Within r2SCAN meta-GGA, substitutional Mg on the Ga site paired with a missing O atom in β-Ga₂O₃ [C2/m] (defect charge +1, 4-fold O site (O–Ga 1.87–2.08 Å) and 6-fold Ga site (Ga–O 1.94–2.08 Å)) is found to have a Bader partial charge q on one gallium atom lying 3.5 Å from the defect center of 1.88 e, a ⟨q_Bader⟩ over 4 O atoms at 3.7 Å from the defect centre of -1.29 e and a Bader partial charge q on one oxygen atom lying 5.5 Å from the defect center of -1.31 e.

a single Ga atom inserted into an amorphous SiCN:H network with 21 at.% H (q = +3, average of the lowest-energy sites of the cells) was studied in r2SCAN meta-GGA (remark: the glass is a bond-switching model; the guest binds to a flaw of the glass in some cells), where its Bader charge of Ga equals 1.44 e and its M_tot equals 0 Bohr magnetons.

Within r2SCAN meta-GGA, a H interstitial paired with the N self-interstitial in wurtzite GaN (charge 0, atom: Ga with 4 N at 1.86 to 1.94 Å, 2.8 Å from the defect) is found to have a Ga Bader charge q (ground state) of 1.62 e and a Δq_Bader(Ga) relative to the pristine bulk of 0.01 e.

Within r2SCAN meta-GGA, Ga on W's site at the stacking fault on (110) in WSi2 [I4/mmm] (with a shift of 1/4[1-11]) is found to have a Bader charge on Ga at the site closest to the fault plane of 0.43 e, a d_min(Ga–X) at the site nearest the fault plane, X = any neighboring atom of 2.503 Å, a Bader charge of Ga far from the fault of 0.45 e, a shortest interatomic distance to Ga at a site far from the fault of 2.637 Å and a relaxation volume Ω_rel in the bulk-like region distant from the fault of 4.5 Å³.

Within r2SCAN meta-GGA, substitutional S on the As site in zinc-blende GaAs (charge state +1) is found to have a ⟨q_Bader⟩ over 4 Ga atoms at 2.5 Å from the defect centre of 0.75 e and a ⟨q_Bader⟩ over 11 As atoms at 4.0 Å from the defect centre of -0.66 e.

Within r2SCAN+rVV10, one Ga atom on free-standing monolayer 1T-SnS2 with one S vacancy in the upper face (where it lands from below) is found to have a Bader charge of Ga of 0.65 e, a Hirshfeld magnetic moment of Ga of 0.02 Bohr magnetons, a M_tot of 1 Bohr magnetons and a shortest Ga–S distance d_min of 2.58 Å.

Within r2SCAN on r2SCAN+rVV10 geometries, a Ga atom (in C2H5Ga; bonded to C, and to 2 O of the surface) of the adsorbed product of the step O-H* + O-GaEt2* → (O)2GaEt* + C2H6 (earlier: GaEt3 binds at O-H and loses Et as C2H6) on amorphous SiO₂ bearing 4.1 OH groups per square nanometer (surface concentration Γ = 0.69 nm⁻²) (remark: one small patch, and a learned potential made the glass; the surface is metastable, as it has a lower form; the product may have lower forms) is found to have a ground-state q_Bader(Ga) of 1.59 e, a final-state Bader charge of Ga, including the core-hole charge of 1.94 e and a number of electrons gained by the adsorbate on core-hole formation from Bader analysis, which overestimates the charge transfer of 0.35.

A surface Ga atom (bonded to 4 O, and to O of the adsorbate; 2.4 Å below the adsorbate-free surface's top heavy atom) beside reacted hexafluoroacetylacetone (enol) (split into C5HF6O2 (on Ga) and H (on O)) on amorphous InGaZnO4 with 6.9 OH per nm² (coverage 0.86 per nm²) was studied in r2SCAN on r2SCAN+rVV10 geometries (remark: one small patch, and a learned potential made the glass; the surface is metastable, as it has a lower form; other products may be lower), where its ground-state q_Bader(Ga) equals 1.93 e and its final-state Bader charge of Ga, including the core-hole charge equals 2.32 e.

Ga substituting for Al at the (110) antiphase boundary in RhAl [Pm-3m] (shift vector 1/2[1-11], laterally offset from the ideal fault structure) was studied in r2SCAN meta-GGA, where its Bader charge on Ga at the site closest to the fault plane equals 0.48 e, its d_min(Ga–X) at the site nearest the fault plane, X = any neighboring atom equals 2.555 Å, its Bader charge of Ga far from the fault equals 0.60 e, its shortest interatomic distance to Ga at a site far from the fault equals 2.582 Å and its relaxation volume Ω_rel in the bulk-like region distant from the fault equals 0.5 Å³.

A Ga atom (bonded to 3 N of the surface) of reacted GaMe3 (split into Ga (on N) and 3 × CH3 (on Si)) on bare β-Si3N4(0001) (coverage 0.67 per nm²) was studied in r2SCAN on r2SCAN+rVV10 geometries (remark: the surface is metastable, as it has a lower form; other products may be lower), where its ground-state q_Bader(Ga) equals 1.55 e, its final-state Bader charge of Ga, including the core-hole charge equals 1.80 e and its number of electrons gained by the adsorbate on core-hole formation from Bader analysis, which overestimates the charge transfer equals 0.65.

Within r2SCAN meta-GGA, substitutional Ga on the Zn site at the (11-20) prismatic stacking fault in ZnO [P6₃mc] (1/2[1-101] shift, net charge +1 in units of the elementary charge) is found to have a Bader charge on Ga at the site closest to the fault plane of 1.90 e, a d_min(Ga–X) at the site nearest the fault plane, X = any neighboring atom of 1.847 Å, a Bader charge of Ga far from the fault of 1.91 e and a shortest interatomic distance to Ga at a site far from the fault of 1.866 Å.

Within r2SCAN meta-GGA, a vacancy of As next to interstitial H in CuAu-I ordered InGaAs2 [P-4m2] (In and Ga in alternate (001) planes (the real alloy is mostly random), charge 0, atom: Ga with 1 H at 1.57 Å and 3 As at 2.46 Å, 1.6 Å from the defect) (remark: the vacancy's electrons may be shared out unevenly) is found to have a Ga Bader charge q (ground state) of 0.73 e and a Δq_Bader(Ga) relative to the pristine bulk of 0.05 e.

Within r2SCAN meta-GGA, Ga replacing Ti at the peak of the γ-surface path for a 1/2[1-10] displacement on (110) in TiN [Fm-3m] is found to have a Bader charge on Ga at the site closest to the fault plane of 1.66 e, a d_min(Ga–X) at the site nearest the fault plane, X = any neighboring atom of 1.926 Å, a Bader charge of Ga far from the fault of 1.76 e, a shortest interatomic distance to Ga at a site far from the fault of 2.086 Å and a relaxation volume Ω_rel in the bulk-like region distant from the fault of 0.5 Å³.

Within r2SCAN on r2SCAN+rVV10 geometries, a Ga atom (bonded to 3 C, and to O of the surface) of intact adsorbed GaMe3 on half-monolayer (2×1) phase of O in triply coordinated sites on Mo(110) (surface concentration Γ = 0.89 nm⁻²) (remark: at best metastable, as a reacted form is lower) is found to have a ground-state q_Bader(Ga) of 1.36 e, a final-state Bader charge of Ga, including the core-hole charge of 1.63 e and a number of electrons gained by the adsorbate on core-hole formation from Bader analysis, which overestimates the charge transfer of 0.43.

Within DFT (PBEsol), decohesion at a (0001) layer of gallium atoms substituting for cobalt in Co [P6₃/mmc] (Γ_Ga = 4.78 nm⁻² (1 per 4 primitive 2D cells), cell charge q = 0, cleavage between atomic planes spaced by 1.98 Å, pre-cleavage state with Ga in the host) is found to have a Bader charge on Ga of 0.29 e, a closest Ga-Co contact of 2.457 Å, a magnetic moment on the Ga atom of 0.05 Bohr magnetons and a length increase ΔL perpendicular to the sheet of 0.08 Å.

Within rev-vdW-DF2, one Ga atom on free-standing pristine monolayer 1H-NbS2 (where it lands) is found to have a Bader charge of Ga of 0.64 e, a Hirshfeld magnetic moment of Ga of 0.00 Bohr magnetons, a M_tot of 0 Bohr magnetons, a shortest Ga–S distance d_min of 2.69 Å and a shortest Ga–Nb distance d_min of 3.47 Å.